DFT results

A vacancy on the Ca sublattice (V(Ca)) in Ca2AgBiS4 (Fmm2) (at the defect's most favorable μ limit) was studied in r2SCAN with HSE06 band edges (remark: further charges may be stable), where its defect formation energy E^f for a mid-gap Fermi level equals 0.18 eV. Within DFT (r2SCAN), Cu2InAlSe4 (101) (I-4) (outermost layer Cu, subsurface Se and Cu, from the bulk band edges) is found to have an electron affinity of 4.5 eV. Within DFT (r2SCAN), a dilute solid solution of zirconium in Fe2AlB2 (Cmmm) (remark: it replaces Al) is found to have an enthalpy of solution at saturation of 3.04 eV, a volume change of 9.7 Å³ per solute atom and an impurity magnetic moment of -0.2 Bohr magnetons. Bi on the Ag site (Bi(Ag)) in Ag3BiO3 (I41) (site 8b, x/a = 0.03, y/b = 0.59, z/c = 0.12) was studied in r2SCAN with HSE06 band edges (remark: further charges may be stable), where its unpaired-electron count n_unp at a net charge of +2 equals 0.00, its unpaired-electron count n_unp at a net charge of 0 equals 0.00, its unpaired-electron count n_unp at a net charge of -1 equals 1 and its unpaired-electron count n_unp at a net charge of -2 equals 0.00. F substituting for Se (F(Se)) in Ta2Pd3Se8 (Pbam) (4h position, fractional coordinates 0.07, 0.38, 0.5) was studied in hybrid DFT (HSE06), where its (0/+) thermodynamic transition level above the valence band edge equals 0.66 eV, its (0/+) thermodynamic transition level below the conduction band edge equals 0.57 eV, its (-/0) thermodynamic transition level above the valence band edge equals 1.18 eV and its (-/0) thermodynamic transition level below the conduction band edge equals 0.06 eV. Sn vacancy in MgSn5Te6 (C2/m) (site 4h at 0 0.17 0.5) was studied in r2SCAN+rVV10 with HSE06 band edges (remark: Its formation energy is below zero at every Fermi level, so either the crystal takes up this defect in bulk, or a competing phase that would limit it isn't listed), where its (-/0) thermodynamic transition level above the valence band edge equals 0.00 eV, its (-/0) thermodynamic transition level below the conduction band edge equals 0.38 eV, its (2-/-) thermodynamic transition level above the valence band edge equals 0.00 eV and its (2-/-) thermodynamic transition level below the conduction band edge equals 0.38 eV. C on N's site in ZnGa2GeN4 (I-42m) was studied in r2SCAN with HSE06 band edges, where its E_ZPL (electron capture, initial charge 0) equals 1.65 eV, its relaxation energy for electron capture in charge state 0 equals 0.51 eV, its average phonon energy ⟨ħω⟩ for electron trapping at a defect of charge 0 equals 62 meV, its lower-bound Huang-Rhys factor for capture of an electron by the defect with charge 0 equals 8.3, its classical barrier for nonradiative electron capture in the 0 charge state equals 0.63 eV and its luminescence peak if a centre of charge 0 captures an electron radiatively equals 1.14 eV. Within r2SCAN+rVV10, gallium dibromide (100) (Pnna) (outermost layer Ga, subsurface half a plane of Br and 2 Br, from the bulk band edges) is found to have an ionization energy of 6.3 eV. The (10-14) surface of NaInS2 (R-3m) (ending in S over NaIn, from the bulk band edges) was studied in hybrid DFT (HSE06), where its ionization energy equals 6.0 eV. Within r2SCAN+rVV10 with HSE06 band edges, I on Te's site in InTe (R-3m) (in the growth that favours it most) (remark: further charges may be stable) is found to have a defect formation energy E^f for a mid-gap Fermi level of 0.87 eV. Within hybrid DFT (HSE06), In2IrO6 (101) (P42/mnm) (outermost layer InO, subsurface O, from the bulk band edges) is found to have an ionization energy of 6.8 eV. Within r2SCAN with HSE06 band edges, K on Ba's site in BaSr3O4 (Cmmm) (remark: further charges may be stable) is found to have a photoluminescence linewidth at 300 K for recombination of a conduction-band electron with the defect in charge state 0 of 0.52 eV. Within hybrid DFT (HSE06), Ag2ZrF6 (101) (P42/mnm) (outermost layer AgF, subsurface F, from the bulk band edges) is found to have an ionization energy of 7.6 eV. Within r2SCAN with HSE06 band edges, Sb substituting for Ge (Sb(Ge)) in Cd2GeSiP4 (I-4) is found to have a (0/+) thermodynamic transition level above the valence band edge of 1.52 eV, a (0/+) thermodynamic transition level below the conduction band edge of 0.56 eV, a (-/0) thermodynamic transition level above the valence band edge of 1.69 eV and a (-/0) thermodynamic transition level below the conduction band edge of 0.39 eV. The (101) surface of BeCdSn2As4 (I-42m) (ending in half a plane of As over Sn and, on the other side, ending in half a plane of As over Cd) was studied in r2SCAN+rVV10, where its mean E_surf equals 0.97 J/m² and its directionally averaged mean tensile surface stress f equals 1.3 N/m. Within hybrid DFT (HSE06), lithium thiocyanate (111) (Pnma) (outermost layer half a plane of N, subsurface C, from the bulk band edges) is found to have an electron affinity of 1.9 eV. The (01-12) surface of AuRhS2 (R-3m) (ending in S over AuRh) was studied in DFT (r2SCAN), where its out-of-plane displacement of outer sulfur atoms (positive away from the slab centre) equals -0.12 Å. cadmium silicon phosphide (001) (I-42d) (outermost layer half a plane of P, subsurface CdSi, from the bulk band edges) was studied in hybrid DFT (HSE06), where its electron affinity equals 4.1 eV. Within r2SCAN+rVV10, C6H8BKN4 (Cmc21) is found to have an E_f of -0.1 eV per atom. The (0001) surface of 2H-NbSe2 (P63/mmc) (ending in Se over Nb) was studied in r2SCAN+rVV10, where its E_cleav equals 23.1 meV/Å^2 and its mean of the two principal surface stresses (tension positive) equals 0.0 N/m. Within r2SCAN with HSE06 band edges, Ca on the In site (Ca(In)) in CaIn2F8 (C2/m) (at the defect's most favorable μ limit) (remark: further charges may be stable) is found to have a defect formation energy E^f for a mid-gap Fermi level of 0.53 eV. Within r2SCAN with HSE06 band edges, Cl substituting for O (Cl(O)) in strontium aluminate (P21) (position 2a, x/a = 0.34, y/b = 0.5, z/c = 0.33) is found to have a (-/+) thermodynamic transition level above the valence band edge of 5.06 eV and a (-/+) thermodynamic transition level below the conduction band edge of 0.89 eV. Within DFT (r2SCAN), Hg and Mg on each other's sites in MgHgS2 (P3m1) (charge: 0) is found to have a formation energy of a close antisite pair of -0.07 eV. A complex of Sr substituting for Hf and Sc substituting for Hf (Sr(Hf)–Sc(Hf)) in ferroelectric orthorhombic hafnium oxide was studied in DFT (r2SCAN) (remark: the host may rearrange around Sc_Hf–Sr_Hf(+1)), where its (0/+) thermodynamic transition level above the valence band edge equals 0.04 eV.